Computed values

Rb4PaNp3Te8 in R-3m by r²SCAN+rVV10 → net magnetic moment 0.88 μB per atom
monoclinic Y2MgIrO6 in P21/c by r²SCAN → gap slope with pressure -3.9 meV/GPa, computed gap slope with log volume 0.70 eV, computed least direct gap slope with log volume 0.55 eV, log moment slope with log volume 0.26, hydrostatic bulk modulus 179 GPa
rhombohedral BaRh2Sb in R-3m by r²SCAN+rVV10 → field gradient Vzz (Ba) -18.3 ×10²¹ V/m², field gradient's asymmetry (Ba) 0.00, quadrupole coupling size (Ba) 105 MHz, highest NQR line (Ba) 52.3 MHz, field gradient Vzz (Rh) 5.42 ×10²¹ V/m², field gradient's asymmetry (Rh) 0.00
monoclinic Cu2CdB2O6 in P21/c by HSE → computed band gap 3.63 eV